At the DFT-r2SCAN level, Cu4NiIn3Te8 (space group P-4) shows a modulus of rigidity of 19 GPa and a modulus of elasticity in tension of 52 GPa.
At the r²SCAN+rVV10 level, monoclinic CsTe4 (space group P2_1/c, No. 14) shows a modulus of rigidity of 8 GPa and a modulus of elasticity in tension of 20 GPa.
According to DFT-r2SCAN, CoNiPt4 (space group P3m1) has a modulus of rigidity of 88 GPa and a modulus of elasticity in tension of 236 GPa.
At the DFT-r2SCAN level, tetragonal AgCuCdInS4 (space group I-4, No. 82) shows a modulus of rigidity of 16 GPa and a modulus of elasticity in tension of 45 GPa.
According to r²SCAN+rVV10, ReCl3 (space group R-3m) has a modulus of rigidity of 9 GPa and a modulus of elasticity in tension of 22 GPa.
At the r²SCAN+U level, trigonal ZnMnTeO6 (space group P-31c, No. 163) shows a modulus of rigidity of 67 GPa and a modulus of elasticity in tension of 174 GPa.
At the DFT-r2SCAN level, orthorhombic CuAlTeS (space group Pmc2_1, No. 26) shows a modulus of rigidity of 31 GPa and a modulus of elasticity in tension of 81 GPa.
According to DFT-r2SCAN, tetragonal MnN (space group P4/mmm, No. 123) has a modulus of rigidity of 79 GPa and a modulus of elasticity in tension of 197 GPa.